Computed values

zinc-blende Si<sub>0.5</sub>Sn<sub>0.5</sub> by r²SCAN → volume 27.2 Å^3/atom
HgGeBrCl<sub>5</sub>, atomically thin sheet by PBE+D3 (remark: doubtful: it includes the strain energy of another functional's geometry) → formation energy from the elements -0.68 eV per atom
Hf2ZrCN2 in P3m1, neutral Hf-on-Zr antisite, 24-atom cell by r2SCAN+SOC → DOS near E<sub>F</sub> (about ±0.4 eV) 0.272 states/eV per atom
SnCuO<sub>2</sub> in P4mm, atomically thin sheet, 4 ML by PBE+D3(BJ) (remark: doubtful) → DOS near E<sub>F</sub> (about ±0.2 eV) 0.364 states/eV per atom
ε-InSe in P-6m2, sheet, 1 layer by HSEsol → ionisation energy 6.59 eV
InGaMgO4 in R3m, (11-20) surface, 5.0 Å film by r²SCAN → ionisation energy 6.03 eV
HfPtSi in F-43m, Co<sub>Pt</sub> defect, doped with 12.5% cobalt by GGA-PBE → unit-cell edge length a 6.070 Å, average nearest-neighbor distance at the 8-coordinate dopant site 2.528 Å, volume change per atom -1.692 %
SbVTe3Se, sheet by GGA-PBEsol → net spin moment 0.16 Bohr magnetons per atom
ordered PdSi<sub>0.25</sub>Ge<sub>0.75</sub> in Pm by WC → volume 15.8 Å^3/atom
HfCoSi in F-43m by PET-OMat-S (machine-learned potential) → Hill shear modulus 56.32 GPa, Hill Young's modulus E<sub>H</sub> 149.5 GPa, elastic stiffness constant C<sub>11</sub> 229.0 GPa, elastic stiffness constant C<sub>12</sub> 101.9 GPa, elastic stiffness constant C<sub>44</sub> 51.97 GPa, Poisson's ratio (Voigt–Reuss–Hill average) 0.327
Hg6SeTe5 in Cm, (010) surface, 13.7 Å film by LDA → theoretical energy band gap 0.17 eV
ordered InP<sub>0.5</sub>Sb<sub>0.5</sub> in R3m by GGA-PBE → unit-cell edge length a 4.450 Å, unit-cell parameter c 21.91 Å, ρ 5.070 g cm⁻³, average nearest-neighbor distance 2.659 Å, minimum distance between any two atoms 2.581 Å
MgPtO2 in R-3m, (11-20) surface, 7.4 Å film by WC (remark: doubtful: it includes the strain energy of another functional's geometry) → surface energy γ 1.12 J m⁻²
SnPbSTe in R3m, (11-20) face, 4.4 Å slab by r²SCAN → electron affinity (EA) 3.35 eV
Ti in Fm-3m by GGA-PBEsol → DOS near E<sub>F</sub> (about ±0.2 eV) 1.641 states/eV per atom, avg. Fermi velocity v<sub>F</sub> 3.581 10⁵ m/s
Ag<sub>9</sub>GaSn<sub>2</sub> in P-3m1 by r²SCAN → formation energy from the elements 0.04 eV per atom
TiSi<sub>2</sub>O<sub>6</sub> in C2, neutral Vac<sub>O</sub> defect (site 3 of 3), supercell size: 36 atoms, reference: pure elements by RPBE (remark: doubtful: it includes the strain energy of another functional's geometry) → formation energy 5.21 eV
ordered Sn<sub>0.2</sub>Si<sub>0.3</sub>Ge<sub>0.5</sub> in R3m by r²SCAN → theoretical E<sub>LUMO</sub> − E<sub>HOMO</sub> 0.000 eV
AlBP<sub>2</sub> in P-4m2 by CHGNet 0.3.0 (machine-learned potential) (remark: doubtful: the cell and its end members may not have kept one structure) → ΔE<sub>mix</sub> vs. F-43m BP and F-43m AlP 119.2 meV atom⁻¹
SiGe<sub>2</sub>P<sub>4</sub> in P2<sub>1</sub>/m by PET-OMAD-S (machine-learned potential) (remark: doubtful: the cell and its end members may not have kept one structure) → ΔE<sub>mix</sub> vs. P63/m Si<sub>3</sub>P<sub>4</sub> and P63/m Ge<sub>3</sub>P<sub>4</sub> 3.774 meV atom⁻¹
CuPt-ordered GaAs<sub>0.5</sub>Sb<sub>0.5</sub> in R3m, (11-20) face, 6.4 Å slab by GGA-PBE → surface energy γ 0.48 J m⁻²
ordered Ga<sub>0.875</sub>Al<sub>0.125</sub>P in P3m1, neutral Al<sub>Ga</sub> defect (site 6 of 7), supercell size: 48 atoms, reference: pure elements by GGA-PBE (remark: doubtful: it includes the strain energy of another functional's geometry) → formation energy -0.46 eV
Li<sub>2</sub>BaMgP<sub>2</sub>O<sub>8</sub> in P-3 by LDA → theoretical width of the largest electronic gap close to E<sub>F</sub> 5.870 eV, theoretical E<sub>LUMO</sub> − E<sub>HOMO</sub> 5.870 eV
ε-FeSi-type nickel monosilicide, (001) face, 4.5 Å slab by GGA-PBE → surface energy γ 0.93 J m⁻²
Na<sub>2</sub>PtH<sub>6</sub> in Fm-3m by PBE0@PBE → theoretical E<sub>g</sub>^dir 6.114 eV
MgCdZn3Se5 in Imm2, (100) surface, 6.1 Å film by r²SCAN → electron affinity (EA) 3.72 eV
C40 vanadium disilicide, (0001) face, 12.6 Å slab by GGA-PBEsol → net spin moment 0.15 Bohr magnetons per atom
GaAl<sub>5</sub>As<sub>6</sub> in Pmm2, S<sub>As</sub> defect (site 3 of 4), 1 out of 24 by GGA-PBE (remark: doubtful: it includes the strain energy of another functional's geometry) → ΔE<sub>sub</sub> 0.26 eV
ordered In<sub>0.5</sub>Ga<sub>0.5</sub>Te<sub>0.5</sub>Se<sub>0.25</sub>S<sub>0.25</sub> in Cm by rev-vdW-DF2 → ΔE<sub>mix</sub> vs. Cm In<sub>4</sub>Te<sub>2</sub>SeS and Cm Ga<sub>4</sub>Te<sub>2</sub>SeS 7.886 meV atom⁻¹
Ru<sub>3</sub>Pt in P-6m2, -1% biaxial strain in the (0001) plane by LDA → DOS near E<sub>F</sub> (about ±0.4 eV) 0.994 states/eV per atom
LiAlS2 in C2 by MACE-MPA-0+D3(BJ) (machine-learned potential) → volume 19.2 Å^3/atom
Li<sub>2</sub>TaSbO<sub>6</sub> in R3, Ti<sub>Ta</sub> defect, 1 out of 4 by r²SCAN → M<sub>tot</sub> per cell 0.999 μB, largest atomic spin magnetic moment 0.190 μB